Computed values

r2SCAN+rVV10 run on RbFe2P2 [I4/mmm, tetragonal], spin-unpolarized finished: volumetric mass density = 4.61 g cm⁻³, cohesive energy E_c = 3.94 eV/atom, Fermi-level density of states = 0.74 per eV per atom